Computed values

According to r2SCAN meta-GGA, O vacancy with added S near the amorphous Al2O3/amorphous InGaZnO4 interface (1.5 angstroms inside the InGaZnO4 (amorphous) from interface 1) (remark: one site in one model; a nearby site is lower; a lower state of another sort isn't counted; a lower structure may be missing; not checked against measurements) has a passivation reaction energy (negative if exothermic) exchanging atoms with orthorhombic S8 (Fermi level at mid-gap of amorphous InGaZnO4) of 0.00 eV and a passivation reaction energy (negative if exothermic) from H2S, releasing H2 (Fermi level at mid-gap of amorphous InGaZnO4) of 0.28 eV.
According to HSE06 hybrid DFT, an O vacancy with added S near the interface of amorphous HfO2 on amorphous InGaZn4O7 (0.2 Å into the amorphous HfO2 from interface 1) (remark: one site in one model; the defect moves or rebonds away from this site; a lower structure may be missing; includes a wider rearrangement of the stack; not checked against measurements) has a passivation reaction energy (negative if exothermic) exchanging atoms with orthorhombic S8 (Fermi level at mid-gap of amorphous InGaZn4O7) of -0.45 eV and a passivation reaction energy (negative if exothermic) from H2S, releasing H2 (Fermi level at mid-gap of amorphous InGaZn4O7) of -0.03 eV.
According to HSE06 hybrid DFT, a regular Si-Si bond with added S near the interface of SiO2 on Si(001) (model 3) (1.6 Å into the Si from interface 1) (remark: one site in one model; not checked against measurements) has a passivation reaction energy (negative if exothermic) exchanging atoms with orthorhombic S8 (Fermi level at mid-gap of Si) of -0.60 eV and a passivation reaction energy (negative if exothermic) from H2S, releasing H2 (Fermi level at mid-gap of Si) of -0.18 eV.
At the HISS level, oxygen-vacancy–sulfur complex near the amorphous SiO2/amorphous InGaZnO4 interface (model no. 2) (1.7 angstroms inside the SiO2 (amorphous) from interface 1) (remark: one site in one model; includes a wider rearrangement of the stack; not checked against measurements) shows a passivation reaction energy (negative if exothermic) exchanging atoms with orthorhombic S8 (Fermi level at mid-gap of amorphous InGaZnO4) of -0.81 eV and a passivation reaction energy (negative if exothermic) from H2S, releasing H2 (Fermi level at mid-gap of amorphous InGaZnO4) of -0.32 eV.